Calculated properties

[r2SCAN] W76Ni24 glass (remark: a learned potential made the glass; some cells are partly ordered; this method failed its lab check): total thermal conductivity (600 K) = 11.4 W/(m K)
[r2SCAN with HSE06's shift] amorphous Si78Mg22 oxynitride with 44% N (remark: a learned potential made the glass): computed Tauc gap = 5.171 eV, refractive index at 633 nm = 1.764
[r2SCAN] amorphous Nb2O5–TiO2–HfO2 (37.9 mol% Nb2O5, 33.1 mol% TiO2, 29 mol% HfO2) (remark: a learned potential made the glass): static dielectric constant = 25.407
[r2SCAN+rVV10] amorphous SnO2–In2O3–SiO2 (48.8 mol% SnO2, 22 mol% In2O3, 29.3 mol% SiO2) (remark: a learned potential made the glass): mean Born charge (In) = 3.33 e, mean Born charge (O) = -1.98 e, mean Born charge (Si) = 3.33 e, mean Born charge (Sn) = 3.99 e
[r2SCAN+rVV10] amorphous B52C38N10 (2.964 g/cm3) (remark: a learned potential made the glass): Young's modulus = 515.112 GPa, mean coordination = 4.347, mean bond length = 1.615 Å, formation energy = 0.157 eV/atom, pressure = 19.343 GPa
[r2SCAN+rVV10] amorphous Se43As33S24 (remark: a learned potential made the glass): harmonic heat capacity (500 K) = 0.366 J/(g K), harmonic heat capacity (600 K) = 0.369 J/(g K)
[r2SCAN+rVV10] amorphous ZnO–HfO2–ZrO2–In2O3 (58.6 mol% ZnO, 25.1 mol% HfO2, 11.5 mol% ZrO2, 4.7 mol% In2O3) (remark: a learned potential made the glass; this method failed its lab check; its conductivities tend to be low): Allen-Feldman thermal conductivity (600 K) = 0.893 W/(m K)
[r2SCAN+rVV10] amorphous Al56Si44 oxynitride with 29% N (remark: a learned potential made the glass): mean Born charge (Al) = 2.77 e, mean Born charge (N) = -2.17 e, mean Born charge (O) = -1.87 e, mean Born charge (Si) = 3.16 e